TeSe in P4/mmm by GGA-PBEsol -> volume 26.4 Å³ per atom